First-principles data

orthorhombic TaNb₆W₅ (space group Immm, #71) | r2SCAN | absorption of a small sphere in water (400 to 700 nm) 12 μm²/μm³ | absorption of a small sphere in water (700 to 1350 nm) 4.5 μm²/μm³
tetragonal CaIrAuGa₂ (space group P4/nmm, #129) | r2SCAN | shear modulus 17.0 GPa | Young's modulus 48.5 GPa | Poisson ratio 0.42 | density 9.79 g/cm³ | hydrostatic bulk modulus 104 GPa | universal anisotropy index 1.5
orthorhombic K₂TlBi (space group Pbcm, #57) | r2SCAN+rVV10 | band centre from the Fermi level (filled shells, Bi 6s) -9.68 eV | electrons per atom (filled shells, Bi 6p) 4.1 | band centre from the Fermi level (filled shells, Bi 6p) -0.79 eV
Ba8SbAs3Br4 (space group R-3m) | r2SCAN+rVV10 | energy above hull 14 meV/atom | cohesive energy 4.09 eV/atom | density 4.70 g/cm³ | formation energy with spin-orbit coupling -1.860 eV/atom
tetragonal Ca₂YbAsCl₃ (space group P4/mmm, #123) | r2SCAN+rVV10 | band centre from the valence band top (filled shells, As 4p) -2.82 eV | electrons per atom (filled shells, Cl 3p) 5.6 | band centre from the valence band top (filled shells, Cl 3p) -6.19 eV
orthorhombic Co₃Ga (space group Immm, #71) | r2SCAN | colour CIELAB (L*) 78 | colour CIELAB (a*) 3 | colour CIELAB (b*) 7 | colour CIELAB (C*) 7
Pb(OH)I (space group Pnma) | HSE06 | theoretical least direct gap 3.77 eV | theoretical band gap with spin-orbit coupling 3.07 eV | theoretical least direct gap with spin-orbit coupling 3.19 eV
K2MnGeSe4 (space group I-42m) | r2SCAN+rVV10 | electron density of states mass 0.67 m_e | effective density of conduction states at 300 K 1.4e+19 per cm³ | distance to the next conduction band of its spin 0.48 eV | hole mass 3.7 m_e | hole density of states mass 6.5 m_e | effective density of valence states at 300 K 4.1e+20 per cm³
monoclinic KAcSnS₄ (space group P2₁/m, #11) | r2SCAN+rVV10 | hole mass (along b) 0.26 m_e | hole mass (at 2° from a) 3.6 m_e | hole mass (at 2° from the normal to the ab plane) 14 m_e
orthorhombic Ba₂FeWO₆ (space group Immm, #71) | r2SCAN+U | field gradient Vzz (Ba) -1.08 ×10²¹ V/m² | field gradient's asymmetry (Ba) 0.79 | quadrupole coupling size (Ba) 6.14 MHz | highest NQR line (Ba) 3.37 MHz | field gradient Vzz (Fe) 18.7 ×10²¹ V/m² | field gradient's asymmetry (Fe) 0.15
monoclinic SrSnSi (space group C2/m, #12) | r2SCAN (remark: metallic, and in good metals electrons carry most of the heat) | bulk over shear modulus 1.55 | longitudinal sound speed 4.30 km/s | transverse sound speed 2.53 km/s | mean sound speed 2.81 km/s | Debye temperature 272 K | minimum lattice thermal conductivity 0.55 W/(m K)
cubic ScHfCu₄ (space group F4̄3m, #216) | r2SCAN | electrons per atom (filled shells, Sc 3d) 1.9 | band centre from the Fermi level (filled shells, Sc 3d) -2.16 eV | electrons per atom (filled shells, Hf 5d) 3.3 | band centre from the Fermi level (filled shells, Hf 5d) -2.22 eV | electrons per atom (filled shells, Cu 3d) 9.7 | band centre from the Fermi level (filled shells, Cu 3d) -3.34 eV
orthorhombic LaPd₂Al₅ (space group Immm, #71) | r2SCAN | formation energy -0.76 eV per atom
trigonal Ba₃MnU₂S₉ (space group P3̄m1, #164) | r2SCAN+rVV10 | mean Bader basin volume (Ba) 28.4 Å³ | mean Bader basin volume (Mn) 10.2 Å³ | mean Bader basin volume (U) 17.5 Å³ | mean Bader basin volume (S) 28.8 Å³
trigonal SrMgPt₂Al₂ (space group P3̄m1, #164) | r2SCAN | states at the Fermi level 0.45 per eV per atom
orthorhombic Y₂P₄O₁₃ (space group C222₁, #20) | r2SCAN | electron mass (along c) 0.55 m_e | electron mass (along a) 0.58 m_e | electron mass (along b) 0.60 m_e